First-principles data

ZrSnS3Se (space group P3m1), Ta_{Zr} (site 2 of 2), on 1 of 6 sublattice sites by vdW-DF-C09 (remark: doubtful) → net spin moment of the cell 0.185 μB, largest spin moment on one atom 0.060 μB
CaMg2Ti2O7 (space group Imm2), neutral Ti_{i}, supercell of 24 atoms by r2SCAN+rVV10 (remark: doubtful: the moment doesn't fit the electron count, so bands are partly filled on this k-mesh) → net spin moment of the cell 3.035 μB, largest spin moment on one atom 0.694 μB
Ca2GdO3 (space group C2/m), Y substituting for Gd, 1 in 4 by HSE06 → net spin moment of the cell 7.628 μB, largest spin moment on one atom 7.074 μB
BeCu2Cl4 (space group I-42m), neutral Be vacancy, 35-atom cell by OFR2 → net spin moment of the cell 2 μB, largest spin moment on one atom 0.173 μB